First-principles data

| Formula | Symmetry | System | Method | Result |
|---|---|---|---|---|
| ScGaNb2O8 | P-1 | - | r2SCAN | longest distance from Ga to its first shell of neighbours 2.125 Å |
| wolframite-type gallium orthotantalate | - | biaxially strained by +3% in the (001) plane | HSE06 | longest distance from Ga to its first shell of neighbours 2.151 Å; strain normal to the (001) plane -2.342 % |
| Sr₄GaSi₃ | Pmm2 | -0.5% [001] uniaxial strain | r2SCAN | longest distance from Ga to its first shell of neighbours 2.550 Å; mean transverse strain 0.098 % |
| Sc3InGaN5 | Imm2 | - | HSE06 | longest distance from Ga to its first shell of neighbours 2.260 Å |
| YScGaN₃ | Imm2 | pressurized to 10 GPa | r2SCAN | longest distance from Ga to its first shell of neighbours 2.306 Å; change in volume -4.631 % |
| In₃Al₂GaN₅As | Cm | -1% [010] uniaxial strain | r2SCAN | longest distance from Ga to its first shell of neighbours 2.320 Å; mean transverse strain 0.259 % |
| Na₂Ga₂SeTe₃ | Fmm2 | biaxially strained by -2.4% in the (010) plane | PBEsol | longest distance from Ga to its first shell of neighbours 2.645 Å; strain normal to the (010) plane 1.522 % |
| In3Ga3NP4As | P1 | +0.75% biaxial strain in the (010) plane | HSE06 | longest distance from Ga to its first shell of neighbours 2.416 Å; strain normal to the (010) plane -0.543 % |